First-principles data

[PBEsol] Co (P63/mmc), cleavage through a sheet of S on Co sites in the (0001) plane, 4.78 S per nm² or 1 per 4 primitive cells of the plane, neutral cell, cut between atomic planes 1.98 Å apart (remark: not checked against measurements): change in the rigid work of separation per S atom (from the pure crystal's) = -1.57 eV, peak traction (in rigid separation) = 28.6 GPa, relative change in the peak traction (from the pure crystal's) = -21.2 %